{"compound": "CsRb2VO4", "space_group": "Pmn21", "method": "r²SCAN", "hole eff. mass (a direction) [mₑ]": 5.8, "b-axis hole mass mh,b [mₑ]": 13, "m*h,∥c [mₑ]": 27}
{"compound": "CsSr2PaO5", "space_group": "Immm", "method": "r²SCAN", "hole eff. mass (a direction) [mₑ]": 7.9, "m*h,∥c [mₑ]": 11, "b-axis hole mass mh,b [mₑ]": 14}
{"compound": "NaAgZn2Br6", "space_group": "C2/c", "method": "r²SCAN+rVV10", "effective hole mass along a direction 19° from the a axis [mₑ]": 1.8, "b-axis hole mass mh,b [mₑ]": 6.7, "mh at 19° to the (001) plane normal [mₑ]": 8.2}
{"compound": "ZnPtTeO6", "space_group": "P-31c", "method": "r²SCAN", "mh (∥ ab) [mₑ]": 3.5, "m*h,∥c [mₑ]": 2.9}